{"compound": "Eu2SiO4", "space_group": "P21/c", "observed": "density 6.67 g/cm³ (monoclinic, single crystal, 293 K)", "method": "DFT (r2SCAN)", "density [g/cm³]": 6.79, "energy above competing phases [meV/atom]": -53, "cohesive energy [eV/atom]": 6.14}
{"compound": "GaSn2Br5", "space_group": "P-1", "method": "DFT (r2SCAN)", "density [g/cm³]": 4.51, "energy above competing phases [meV/atom]": 49, "cohesive energy [eV/atom]": 2.75}
{"compound": "Na1 Pd1", "space_group": "No. 221", "method": "DFT (r2SCAN)", "density [g/cm³]": 6.07, "energy above competing phases [meV/atom]": 194, "cohesive energy [eV/atom]": 2.53, "states at Fermi level [per eV per atom]": 0.23}
{"compound": "P₄S₃ (tetraphosphorus trisulfide)", "space_group": "No. 160", "observed": "P4S3 (Pnma): density 2.03 g/cm³ (290 K, specific gravity at 17 C)", "method": "r2SCAN+rVV10", "density [g/cm³]": 2.17, "energy above competing phases [meV/atom]": 5, "cohesive energy [eV/atom]": 3.50}